DFT results

Task: estimate the hybrid DFT (HSE06) result for Mg2SnSiN4 (I-42m).
Answer: calculated widest DOS gap near the Fermi level EF 2.669 eV and calculated highest occupied to lowest unoccupied eigenvalue gap 2.669 eV

When TiS2 (P-3m1) is measured, the band gap is 0.2 eV (approximate, degenerate semiconductor).
Task: estimate the HSE06+D3(BJ) result for 1T-TiS2 (P-3m1).
Answer: calculated widest DOS gap near the Fermi level EF 0.464 eV and calculated highest occupied to lowest unoccupied eigenvalue gap 0.464 eV